DFT results

Crystal; Symmetry; System; Method; Result; measured
KNiO2; C2/m; -; r2SCAN+U; "largest local moment 1.04 Bohr magnetons; μ_0M_s 0.00 T; FM stabilisation energy against the most favourable competing order -6 meV per magnetic atom"; -
ScCoB4; Pbam; -; GGA-PBEsol; "phonon-limited resistivity along the most conductive direction at room temperature 31.22 micro-ohm cm; ρ_max/ρ_min over crystal directions 1.19; ρ_ph(77 K) from Ziman's resistivity formula 1.40 micro-ohm cm; phonon-limited (1/ρ)(dρ/dT) at room temperature 0.522 % per K; Drude relaxation time at room temperature 16.8 fs; Drude plasma frequency ω_p from PBEsol 2.92 eV"; -
beta-carborundum; -; temperature: 300; Boltzmann equation in the hybrid HSE06; "average lattice thermal conductivity at room temperature from the Boltzmann transport equation (HSE06) 529.98 W m⁻¹ K⁻¹; phonon thermal conductivity κ_ph in the direction where it is lowest, from the Boltzmann equation with HSE06 at room temperature 529.98 W m⁻¹ K⁻¹; anisotropy factor κ_lat(max)/κ_lat(min) at room temperature from the BTE with the HSE06 hybrid functional 1.00; mean frequency-normalised phonon linewidth at room temperature from HSE06 Boltzmann transport 0.12 %; κ_C/(κ_P + κ_C) at room temperature (phonon BTE, HSE06) 0.62 %"; thermal conductivity = 490 W/(m K) (β (3C), single crystal, 300 K)
MgMoAl2B8; P6/mmm; -; r²SCAN; mean atomic volume 8.7 A^3/atom; -